Task: estimate the r²SCAN result for Na2CeNpN4 (P2/m).
Answer: E_f -1.11 eV/atom

Task: estimate the r²SCAN result for Ir₂Sn₃ (C2/c, monoclinic).
Answer: E_f -0.24 eV/atom

Q: What does r2SCAN+U give for Mn₂OF₃ (Cmcm, orthorhombic)?
A: The E_f is -2.64 eV/atom.

Q: What does r²SCAN give for Ni9Ge4B2 (I-42m)?
A: The E_f is -0.28 eV/atom.